AgInGeSe₄ (I4̄, No. 82) was studied in AMSET without the carriers' screening of phonons (r²SCAN's bands fitted to HSE06's, with spin-orbit coupling), where its mobility of electrons at 900 K by AMSET equals 88 cm²/(V s), its peak power factor with electrons at 900 K by AMSET equals 5.9 μW/(cm K²), its Seebeck coefficient with 10¹⁹ electrons per cm³ at 900 K by AMSET equals -217 μV/K, its peak figure of merit with electrons at 900 K for an assumed lattice equals 0.41, its mobility of electrons at 900 K by AMSET along the second-best axis equals 94 cm²/(V s) and its rate at which polar phonons scatter electrons in the pure crystal at 900 K equals 95.0 per ps.